Computed values

When AlPO2Se2 [P1] is calculated with hybrid DFT (HSE06), the calculated bandgap energy is 3.5 eV.